First-principles data

Within r2SCAN + transition-state theory with a kT/h prefactor, an intact Hf-O bond near the interface of m-HfO2(001) on amorphous SiO2 (0.1 Å into the monoclinic HfO2 from interface 2, total charge 0, reaction: among the atoms of Hf-O + H2, a step that breaks Si-O and H-H and forms Si-H, Si-O and O-H) (remark: one path at one site in one model; a more direct path may be much lower; not checked against measurements) is found to have a log10 of the ZPE-corrected forward rate constant in s⁻¹ at 125 °C of -16.5, a log10 of the ZPE-corrected forward rate constant in s⁻¹ at 400 °C of -4.2, a log10 kr (s⁻¹, ZPE-corrected, T = 125 °C) of 4.2 and a log10 kr (s⁻¹, ZPE-corrected, T = 400 °C) of 8.0. a •N≡Al2Ga center near the SiO2 interface with polar Al0.25Ga0.75N surfaces (0.8 Å into the Al0.25Ga0.75N from interface 2, the N face, (000-1), of Al0.25Ga0.75N against SiO2, total charge 0, reaction: N-H → bare N + H on a nearby anion) was studied in RPBE + transition-state theory with a kT/h prefactor (remark: one path at one site in one model; no saddle lies above both ends; not checked against measurements), where its log10 of the ZPE-corrected forward rate constant in s⁻¹ at 125 °C equals 0.6 and its log10 of the ZPE-corrected forward rate constant in s⁻¹ at 400 °C equals 5.9. Within RPBE + transition-state theory with a kT/h prefactor, an O vacancy near the interface of GeO2 on Ge(001) (5.1 Å into the amorphous GeO2 from interface 2, total charge 0, reaction: Ge-Ge + HF → Ge-F + H-Ge) (remark: one path at one site in one model; may include a change elsewhere in the stack; not checked against measurements) is found to have a log10 of the ZPE-corrected forward rate constant in s⁻¹ at 125 °C of -0.9, a log10 of the ZPE-corrected forward rate constant in s⁻¹ at 400 °C of 5.0, a log10 kr (s⁻¹, ZPE-corrected, T = 125 °C) of -7.8 and a log10 kr (s⁻¹, ZPE-corrected, T = 400 °C) of 0.9. Within r2SCAN + transition-state theory with a kT/h prefactor, an O vacancy near the interface of SiO2 on the polar faces of 4H-SiC (3.5 Å into the amorphous SiO2 from interface 1, the Si face, (0001), of 4H-SiC against SiO2, total charge +1, reaction: Si-H-Si → Si-Si + H on a nearby anion) (remark: one path at one site in one model; not checked against measurements) is found to have a log10 of the ZPE-corrected forward rate constant in s⁻¹ at 125 °C of -18.5 and a log10 of the ZPE-corrected forward rate constant in s⁻¹ at 400 °C of -5.4.